Simulation summary

amorphous InGaZnO₄ generated with a cooling rate of 270 K/ps, Ga atom (bonded to 4 O; 3.96 Å from the defect) at an O vacancy (charge 0; the missing O was bonded to 1 In, 2 Ga and 1 Zn; nearest metals In at 1.2 Å, Ga at 1.7 Å, Ga at 2.3 Å, Zn at 2.6 Å and In at 3.6 Å) by r2SCAN meta-GGA (remark: such values missed their lab check; a learned potential made the glass) → quadrupole coupling C_Q of ⁷¹Ga 12.6 MHz, field-gradient asymmetry η 0.47
amorphous In-Ga oxide (In:Ga = 1:1), Ga atom (neighbours O at 1.84, 1.88, 1.91 and 1.93 Å; nearest metal Ga at 2.95 Å; 2.35 Å from the defect) at an O vacancy (charge +2; the missing O was bonded to 1 In and 2 Ga; nearest metals Ga at 2.3 Å, Ga at 2.3 Å, Ga at 2.6 Å, Ga at 2.8 Å and In at 3.1 Å) by r2SCAN meta-GGA (remark: such values missed their lab check; a learned potential made the glass) → quadrupole coupling C_Q of ⁷¹Ga 25.1 MHz, field-gradient asymmetry η 0.27
amorphous Ga2O3, Ga atom (bonded to 5 O at 1.84 to 2.02 Å), defect-free, quenched sample 1 by r2SCAN with semicore states (remark: such values missed their lab check; a learned potential made the glass) → quadrupole coupling C_Q of ⁷¹Ga -21.7 MHz
amorphous multicomponent oxide with In, Ga and Zn cations in a mole ratio of 1:3:2, Ga atom (bonded to 4 O; 3.49 Å from the defect) at an O vacancy (charge 0; the missing O was bonded to 1 In, 1 Ga and 2 Zn; nearest metals Ga at 1.4 Å, Zn at 1.4 Å, In at 2.5 Å, Zn at 2.7 Å and Zn at 3.4 Å) by r2SCAN meta-GGA (remark: such values missed their lab check; a learned potential made the glass) → quadrupole coupling C_Q of ⁷¹Ga -12.4 MHz, field-gradient asymmetry η 0.68
non-crystalline Ga-Zn oxide of metal composition Ga:Zn = 1:1, Ga atom (bonded to 4 O; 3.68 Å from the defect) at an O vacancy (charge 0; the missing O was bonded to 1 Ga and 2 Zn; nearest metals Ga at 1.4 Å, Zn at 1.6 Å, Zn at 2.2 Å, Ga at 3.1 Å and Ga at 3.5 Å) by r2SCAN meta-GGA (remark: such values missed their lab check; a learned potential made the glass) → quadrupole coupling C_Q of ⁷¹Ga -22.8 MHz, field-gradient asymmetry η 0.54
non-crystalline In-Ga oxide of metal composition In:Ga = 1:2, Ga atom (bonded to 5 O; 3.84 Å from the defect) at interstitial H (charge -1; as H on metal; nearest metals In at 1.9 Å, In at 1.9 Å, Ga at 2.7 Å, Ga at 2.8 Å and Ga at 3.3 Å) by LAK on r2SCAN geometries (remark: such values missed their lab check; a learned potential made the glass; usually not the lowest form at this charge) → quadrupole coupling C_Q of ⁷¹Ga -12.2 MHz